Simulation summary

Compound; Space group; System; Theory; Remark; Result
ordered ZrPdCuGa0.5Al0.5; P-4m2, no. 115; Pd_Al^{0} defect, 32-atom cell; DFT-PBEsol; -; density of states N(E) averaged over approximately E_F ± 0.4 eV 0.482 states/eV per atom
In2GaP2As; P-3m1, no. 164; Se_As defect, 1 in 4; DFT-PBEsol; -; density of states N(E) averaged over approximately E_F ± 0.4 eV 0.427 states/eV per atom
Ca3YAu4; Im-3m, no. 229; -; DFT-PBEsol; -; density of states N(E) averaged over approximately E_F ± 0.4 eV 0.624 states/eV per atom
Ti3GaC; Pm-3m; -; vdW-DF3-opt2; -; density of states N(E) averaged over approximately E_F ± 0.4 eV 0.682 states/eV per atom
YbNi4B; P6/mmm; -; HSEsol; -; density of states N(E) averaged over approximately E_F ± 0.4 eV 0.618 states/eV per atom
ordered Mn8Si0.5Ge0.5; C2/m, no. 12; -; DFT-HSE06; -; "density of states N(E) averaged over approximately E_F ± 0.4 eV 0.582 states/eV per atom; formation energy referenced to the I4/mmm phases of Mn8Si and Mn8Ge 2.110 meV per atom"
BaRhIrSn2; I-4m2; -; HSE12; -; density of states N(E) averaged over approximately E_F ± 0.4 eV 0.252 states/eV per atom
Hf3Rh2In3; P31m, no. 157; V_In^{0} defect, 48-atom cell; DFT-r2SCAN; -; density of states N(E) averaged over approximately E_F ± 0.4 eV 0.451 states/eV per atom
SrHg3; P6_3/mmc, no. 194; Na_Sr defect, 1 in 6; r2SCAN+rVV10; -; density of states N(E) averaged over approximately E_F ± 0.4 eV 0.475 states/eV per atom
Pt5Cu; P4/mmm; neutral Cu vacancy, 24-atom cell; DFT-r2SCAN; -; density of states N(E) averaged over approximately E_F ± 0.4 eV 1.342 states/eV per atom
L12 PdCu3; -; Zr_Pd defect, 1 in 8; DFT-PBEsol; -; density of states N(E) averaged over approximately E_F ± 0.4 eV 0.401 states/eV per atom
Zr2PdAl3; R-3m, no. 166; Y_Zr defect, 1 in 8; DFT-HSE06; -; density of states N(E) averaged over approximately E_F ± 0.4 eV 0.627 states/eV per atom
K3ScTa2O9; P-3m1, no. 164; V_O^{0} defect (next to 2 Ta), 30-atom cell; DFT-PBEsol; -; density of states N(E) averaged over approximately E_F ± 0.4 eV 0.353 states/eV per atom
Ti3Te2; I4/mmm, no. 139; V_Ti^{0} defect (10-fold site), 45-atom cell; rVV10; -; density of states N(E) averaged over approximately E_F ± 0.4 eV 0.896 states/eV per atom
Fe3CoPd2Ni6; Pm, no. 6; Mn_Fe defect (next to 9 Ni and 3 Pd), 1 in 6; DFT-PBEsol; -; "density of states N(E) averaged over approximately E_F ± 0.4 eV 0.792 states/eV per atom; near-E_F spin polarization -46.25 %; total spin moment m_s of the cell 29.83 μB; highest spin magnetic moment among all atomic sites 3.332 μB"
ordered Ga3.5Al0.5N3P; P3m1, no. 156; Al_i^{0} defect, 48-atom cell; DFT-PBEsol; -; density of states N(E) averaged over approximately E_F ± 0.4 eV 0.077 states/eV per atom
Sr2Ca3LaTe6; C2/m, no. 12; V_Te^{0} defect (next to 3 Ca and 3 Sr), 36-atom cell; v2-sregTM; -; density of states N(E) averaged over approximately E_F ± 0.4 eV 0.324 states/eV per atom
FeCoPt6Cu8; P-1; -; DFT-PBEsol; -; "density of states N(E) averaged over approximately E_F ± 0.4 eV 0.638 states/eV per atom; near-E_F spin polarization -37.39 %; highest spin magnetic moment among all atomic sites 2.930 μB; formation energy referenced to the C2/m phases of CoPt3Cu4 and FePt3Cu4 -3.817 meV per atom"
WTi3Mo2C6; C2/m, no. 12; -; r2SCAN+SOC; -; density of states N(E) averaged over approximately E_F ± 0.4 eV 0.316 states/eV per atom
LiCa2RuO6; P2_1/c, no. 14; -; optPBE-vdW; -; "density of states N(E) averaged over approximately E_F ± 0.4 eV 0.456 states/eV per atom; near-E_F spin polarization 37.47 %; highest spin magnetic moment among all atomic sites 0.583 μB"
Ru3Ir2Cu2Al3; P-1, no. 2; V_Ru^{0} defect (14-fold site), 30-atom cell; DFT-r2SCAN; -; density of states N(E) averaged over approximately E_F ± 0.4 eV 0.801 states/eV per atom
Pt4Ni3; R3; -; N12; -; "density of states N(E) averaged over approximately E_F ± 0.4 eV 1.528 states/eV per atom; near-E_F spin polarization -37.29 %; highest spin magnetic moment among all atomic sites 0.674 μB"
Sr5Ca2; C2/m, no. 12; -; DFT-r2SCAN; -; density of states N(E) averaged over approximately E_F ± 0.4 eV 1.173 states/eV per atom
A15 Nb3Sn; -; Sb_Sn defect, 1 in 8; DFT-PBEsol; -; density of states N(E) averaged over approximately E_F ± 0.4 eV 1.134 states/eV per atom
La2Pt3Al4Sn; P-4m2, no. 115; -; DFT-r2SCAN; -; density of states N(E) averaged over approximately E_F ± 0.4 eV 0.546 states/eV per atom
WRh3; P6_3/mmc, no. 194; Y_Rh defect, 1 in 18; r2SCAN+SOC; -; density of states N(E) averaged over approximately E_F ± 0.4 eV 0.729 states/eV per atom
CdO; Fm-3m, no. 225; Sr_Cd defect, 1 in 16; TASK; doubtful: the average over energy may be far from the value at the Fermi level itself, and can even change the other way; density of states N(E) averaged over approximately E_F ± 0.4 eV 0.017 states/eV per atom
Ti3TaC2; P6_3/mmc, no. 194; Ta_Ti^{0} defect (6-fold site), 48-atom cell; DFT-PBEsol; -; density of states N(E) averaged over approximately E_F ± 0.4 eV 0.596 states/eV per atom
TiNbWO8; Amm2; Ta substituting for Nb, 1 in 4; DFT-r2SCAN; -; "density of states N(E) averaged over approximately E_F ± 0.4 eV 0.249 states/eV per atom; near-E_F spin polarization -50.55 %; total spin moment m_s of the cell 3.992 μB; highest spin magnetic moment among all atomic sites 0.571 μB"
Ag2CuSbTe4; I-42m, no. 121; -; DFT-HSE06; -; density of states N(E) averaged over approximately E_F ± 0.4 eV 0.226 states/eV per atom
TiTaCo2; P4/mmm, no. 123; V_Ta^{0} defect, 32-atom cell; DFT-PBEsol; -; density of states N(E) averaged over approximately E_F ± 0.4 eV 1.038 states/eV per atom
WAl3; Pmm2, no. 25; Mn_W defect, 1 in 8; DFT-r2SCAN; -; "density of states N(E) averaged over approximately E_F ± 0.4 eV 0.317 states/eV per atom; near-E_F spin polarization -11.42 %; total spin moment m_s of the cell 2.751 μB; highest spin magnetic moment among all atomic sites 3.175 μB"